crystal & system & functional & Bader charge of Si (ground state) [e] & Bader charge of Si (with the core hole, counting its charge) [e] & adsorbate's gain of Bader electrons with the core hole (which overstates the charge transfer) \\
\hline
bare Ge(100) p(2×2) surface with tilted dimers & Si atom (bonded to N and 3 C) of intact adsorbed SiMe3(NMe2), surface concentration Γ = 0.78 nm⁻² & r2SCAN on r2SCAN+rVV10 geometries & 2.84 & 2.01 & 0.18 \\